Computed values

interface between amorphous Sc0.8Ba0.2O1.4 and InSb / dielectric-dependent PBE0 (remark: a learned potential made the glass; this method failed its lab check) / calculated insulator band gap 5.607 eV